{"formula": "Ca₂RhCuSn₄", "sg": "Amm2", "xc": "r2SCAN meta-GGA", "average volume per atom [Å³/atom]": 22.6}
{"formula": "Tl₃PbI₅", "sg": "P2₁2₁2₁", "xc": "r2SCAN+rVV10", "average volume per atom [Å³/atom]": 38.4}
{"formula": "YNi9Si3", "sg": "C2/m", "xc": "r2SCAN meta-GGA", "average volume per atom [Å³/atom]": 11.8}
{"formula": "KSbCl₄", "sg": "C2/c", "xc": "r2SCAN+rVV10", "average volume per atom [Å³/atom]": 29.4}
{"formula": "Ti₆Al₂O", "sg": "P3̄m1", "xc": "r2SCAN meta-GGA", "average volume per atom [Å³/atom]": 15.0}
{"formula": "MnP₂O₇", "sg": "P2₁/c", "xc": "r2SCAN+U", "average volume per atom [Å³/atom]": 11.5}
{"formula": "CaPd₄P₃", "sg": "P4/mmm", "xc": "r2SCAN meta-GGA", "average volume per atom [Å³/atom]": 16.1}
{"formula": "Cs3Tl2Br9", "sg": "P-3m1", "xc": "r2SCAN+rVV10", "average volume per atom [Å³/atom]": 35.1}
{"formula": "HfTaSn", "sg": "P4/nmm", "xc": "r2SCAN meta-GGA", "average volume per atom [Å³/atom]": 20.7}
{"formula": "CaFeF₄", "sg": "I4/mcm", "xc": "r2SCAN+U", "average volume per atom [Å³/atom]": 12.7}
{"formula": "Pd4InSb", "sg": "Pnma", "xc": "r2SCAN meta-GGA", "average volume per atom [Å³/atom]": 17.2}
{"formula": "MnCo", "sg": "Cmme", "xc": "r2SCAN meta-GGA", "average volume per atom [Å³/atom]": 12.2}
{"formula": "LaIr₂Si₂N", "sg": "I4/mmm", "xc": "r2SCAN meta-GGA", "average volume per atom [Å³/atom]": 16.0}
{"formula": "Zr3Mn", "sg": "P4/mmm", "xc": "r2SCAN meta-GGA", "average volume per atom [Å³/atom]": 21.2}
{"formula": "Cs₂KCu₂Cl₆", "sg": "C2/m", "xc": "r2SCAN+rVV10", "average volume per atom [Å³/atom]": 31.1}
{"formula": "Cr(SO₄)₂", "sg": "R3", "xc": "r2SCAN+U", "average volume per atom [Å³/atom]": 12.5}